{"formula": "clean copper (111) surface", "case": "tricarbonyl(2,3-dimethylbutadiene)ruthenium adsorbed on a full inhibitor layer of 3-hexyne (bound by hexyne → C6H9* + ½ H2; 2.7 per nm²), less one molecule per cell,, 1.48 nm² cell", "xc": "rev-vdW-DF2//r²SCAN+rVV10", "remark": "not checked against measurements", "non-dissociative adsorption energy (negative if bound) [eV]": -0.73}
{"formula": "clean ruthenium (0001) surface", "case": "pentanenitrile adsorbed, 1.01 nm² cell", "xc": "r²SCAN+rVV10", "non-dissociative adsorption energy (negative if bound) [eV]": -2.47}
{"formula": "clean molybdenum (110) surface", "case": "MoO2Cl2 adsorbed on a full inhibitor layer of ethanethiol (bound by EtSH → C2H5S* + ½ H2; 5.9 per nm²), 1.54 nm² cell", "xc": "optB88-vdW//r²SCAN+rVV10", "remark": "not checked against measurements; it binds more strongly between the inhibitors; the adsorbed precursor is ionized, so this holds only at about one per cell", "non-dissociative adsorption energy (negative if bound) [eV]": -1.24}
{"formula": "clean tungsten (110) surface", "case": "SiH2I2 adsorbed on a full inhibitor layer of (dimethylamino)trimethylsilane (bound by SiMe3(NMe2) → SiC5H14N* + ½ H2; 2.0 per nm²), less one molecule per cell,, 1.48 nm² cell", "xc": "optB88-vdW//r²SCAN+rVV10", "remark": "not checked against measurements", "non-dissociative adsorption energy (negative if bound) [eV]": -3.12}
{"formula": "a-Al2O3 (7.2 OH/nm²)", "case": "Si3H8 adsorbed, 1.11 nm² cell", "xc": "rev-vdW-DF2//r²SCAN+rVV10", "remark": "not checked against measurements; includes a surface proton's move; one patch of a glass that a learned potential made; the slab has a lower form", "non-dissociative adsorption energy (negative if bound) [eV]": -0.73}
{"formula": "amorphous SiO2 with 4.1 OH per nm²", "case": "methylsilane adsorbed, 1.45 nm² cell", "xc": "rev-vdW-DF2//r²SCAN+rVV10", "remark": "not checked against measurements; one patch of a glass that a learned potential made; the slab has a lower form", "non-dissociative adsorption energy (negative if bound) [eV]": -0.48}
{"formula": "a-HfO2 (6.7 OH/nm²)", "case": "tetrakis(ethylmethylamido)hafnium adsorbed on a full inhibitor layer of (dimethylamino)trimethylsilane (bound by SiMe3(NMe2) + H* → SiC3H9* + C2H7N; 2.5 per nm²), 1.19 nm² cell", "xc": "optB88-vdW//r²SCAN+rVV10", "remark": "not checked against measurements; one patch of a glass that a learned potential made", "non-dissociative adsorption energy (negative if bound) [eV]": -1.31}
{"formula": "a-Si3N4 slab terminated by NH2 (4.3 nm⁻²) and NH (4.3 nm⁻²)", "case": "SiCl4 adsorbed, 1.16 nm² cell", "xc": "r²SCAN+rVV10", "remark": "not checked against measurements; includes a surface proton's move; one patch of a glass that a learned potential made; the slab has a lower form", "non-dissociative adsorption energy (negative if bound) [eV]": -1.07}